Calculated properties

When vacancy-mediated migration of indium in tetragonal copper dialuminide (space group I4/mcm) (on Al's site, paired with a vacancy of Al, rich limits set by the pure elements or spontaneous vacancies, ignoring other compounds) is calculated with r2SCAN (remark: this method missed its lab check; diffusion in real samples may be far faster), the Cu-rich activation energy for diffusion via equilibrium vacancies is 1.61 eV and the Al-rich activation energy for diffusion via equilibrium vacancies is 1.85 eV.